First-principles data

| crystal | space group | functional | volume per atom [Å^3/atom] |
|---|---|---|---|
| NiB2 | Pmmn | r2SCAN meta-GGA | 7.9 |
| BSiGeP | Cc | DFT-LDA | 15.4 |